At the GW (G0W0@r2SCAN) level, YAl2CNO (#166) (constrained to the ScAl2CNO lattice) shows a calculated band gap of 0.82 eV.
According to DFT-HSE06, hcp Al has a calculated band gap of 0.00 eV. In experiments on Al (Fm-3m), the band gap is 0 eV (a metal, no gap).